DFT results

| Formula | Space group | Case | Functional | Remark | Formation energy from the elements [eV/atom] |
|---|---|---|---|---|---|
| Co2Cu2AlGaAs2 | Pm | 1 + 1 superlattice | PBE | - | -0.14 |
| MoN4Ta2W | P-6m2, no. 187 | 1 + 1 superlattice | rSCAN | doubtful: it includes the strain energy of another functional's geometry | -0.82 |
| Hf2SO | P-6m2 | - | MACE-MPA-0+D3(BJ) (machine-learned potential) | - | -1.88 |
| HfTiSiGe | Pm | - | PBE | - | -0.70 |
| Fe4Co2AgAu | Pmmm | 1 + 1 superlattice | PBE | - | 0.16 |
| BiBrInP | - | two-dimensional crystal | PET-MAD-S 1.6 (machine-learned potential) | doubtful: it includes the strain energy of another functional's geometry | -0.30 |
| Al2As2BiIn | P3m1, no. 156 | - | PET-OMat-S (machine-learned potential) | - | -0.16 |
| ordered GaSb0.75As0.25 | Cm, no. 8 | - | MACE-MPA-0+D3(BJ) (machine-learned potential) | - | -0.15 |